We ran r²SCAN+rVV10 on C12H6Br4 [C2/c] and found that its density is 2.51 g/cm³.
When Y2Ni2Ag3 [Cmmm] is calculated with DFT (r2SCAN), the field gradient Vzz (Y) is 2.25 ×10²¹ V/m², the field gradient's asymmetry (Y) is 0.95, the field gradient Vzz (Ni) is 5.19 ×10²¹ V/m², the field gradient's asymmetry (Ni) is 0.65, the quadrupole coupling size (Ni) is 20.3 MHz and the highest NQR line (Ni) is 10.9 MHz.
When TlYFeCl6 [C2] is calculated with r²SCAN+U+rVV10, the electron mass (at 15° from [101]) is 5.4 m_e and the electron mass (at 14° from [10−1]) is 25 m_e.
When La2SF4 [R-3m] is calculated with r²SCAN with spin–orbit coupling, the valence spin splitting is 0.00 meV, the valence spin splitting coefficient α is 0.00 eV Å, the conduction spin splitting is 0.00 meV and the conduction spin splitting coefficient α is 0.00 eV Å.
We ran r²SCAN+rVV10 shifted to the HSE06 gap on FrLaS2 [R-3m] and found that its onset of direct absorption at 1 per μm is 3.46 eV, its computed onset above band gap is 0.18 eV, its onset of direct absorption at 10 per μm is 3.73 eV, its direct absorption at 589 nm is 0.00 per μm and its efficiency of an ideal solar cell 0.5 μm thick by direct absorption is 1.3 %.
We ran DFT (r2SCAN) on Ba6PtIn2O [Fm-3m] and found that its plasma frequency is 2.04 eV, its rms Fermi velocity is 3.48 ×10⁵ m/s, its resistivity times mean free path is 44.8 ×10⁻¹⁶ Ω m² and its spin polarisation of current is -36 %.
We ran DFT (r2SCAN) on Zr2Ni3PtSi4 [P-4m2] and found that its resistivity times mean free path along worst axis is 35.2 ×10⁻¹⁶ Ω m².
When BiRe2O6 [C2/c] is calculated with DFT (r2SCAN), the permittivity at 633 nm (ε1) is 1.2 and the permittivity at 633 nm (ε2) is 5.4.
When Na2Tl3InBr6 [C2/m] is calculated with hybrid DFT (HSE06), the computed band gap is 2.4 eV.
We ran DFT (r2SCAN) on BaMgAg2In [I-4m2] and found that its resistivity times mean free path along worst axis is 25.9 ×10⁻¹⁶ Ω m².
When FeRhPt3 [Cmcm] is calculated with DFT (r2SCAN), the mean Bader charge (Fe) is 0.97 e, the mean Bader charge (Rh) is 0.03 e and the mean Bader charge (Pt) is -0.33 e.
We ran r²SCAN+rVV10 on La2YSb3 [P-3m1] and found that its electrons per atom (filled shells, Sb 5p) is 3.8 and its band centre from the Fermi level (filled shells, Sb 5p) is -1.82 eV.
When LaYGe2 [Pmc2_1] is calculated with DFT (r2SCAN), the net magnetic moment is 0.1 μB per atom.
When C9H6F3N [P2_1/c] is calculated with r²SCAN+rVV10, the electrons per atom (filled shells, C 2p) is 2.7, the band centre from the valence band top (filled shells, C 2p) is -4.37 eV, the electrons per atom (filled shells, H 1s) is 0.7, the band centre from the valence band top (filled shells, H 1s) is -4.97 eV, the electrons per atom (filled shells, N 2p) is 3.5 and the band centre from the valence band top (filled shells, N 2p) is -2.43 eV.
When YPt4In [F-43m] is calculated with DFT (r2SCAN), the nearest neighbours (Pt–Pt) is 2.67 Å, the nearest neighbours (Pt–In) is 3.14 Å and the nearest neighbours (Y–Pt) is 3.15 Å.
When Fr5OsO6 [C2/m] is calculated with DFT (r2SCAN), the energy above hull is 11 meV/atom, the density is 8.25 g/cm³ and the formation energy with spin-orbit coupling is -1.399 eV/atom.
When Ca3PtIn3Ge2 [P-62m] is calculated with DFT (r2SCAN), the wavelength (dip in reflectance) is 390 nm and the reflectance (dip in reflectance) is 46 %.
When DyZnAl [P63/mmc] is calculated with DFT (r2SCAN), the volume is 20 Å³ per atom.
When C13H10ClN3OS [P-1] is calculated with r²SCAN+rVV10, the mean electron effective mass is 10.00 electron masses.
We ran DFT (r2SCAN) on AgPdInO4 [Imma] and found that its gap slope with pressure is 6.5 meV/GPa, its computed gap slope with log volume is -0.87 eV, its computed least direct gap slope with log volume is -0.72 eV and its hydrostatic bulk modulus is 135 GPa.
We ran DFT (r2SCAN) on MnNi3 [R-3m] and found that its electrons per atom (filled shells, Mn 3d) is 5.7, its band centre from the Fermi level (filled shells, Mn 3d) is -2.47 eV, its electrons per atom (filled shells, Ni 3d) is 8.8 and its band centre from the Fermi level (filled shells, Ni 3d) is -2.14 eV.
When NdMn2O5 [Pbam] is calculated with r²SCAN+U, the mean Bader basin volume (Nd) is 15.6 Å³, the mean Bader basin volume (Mn) is 7.9 Å³ and the mean Bader basin volume (O) is 12.3 Å³.
We ran DFT (r2SCAN) on HfNi2As [P6_3/mmc] and found that its states at the Fermi level per eV per atom of its element (Hf 5d) is 0.66, its states at the Fermi level per eV per atom of its element (Ni 3d) is 0.74, its states at the Fermi level per eV per atom of its element (As 4s) is 0.025 and its states at the Fermi level per eV per atom of its element (As 4p) is 0.39.
We ran DFT (r2SCAN) on InThNS2 [P4/nmm] and found that its energy above hull is 29 meV/atom, its cohesive energy is 5.30 eV/atom, its density is 6.71 g/cm³ and its formation energy with spin-orbit coupling is -1.487 eV/atom.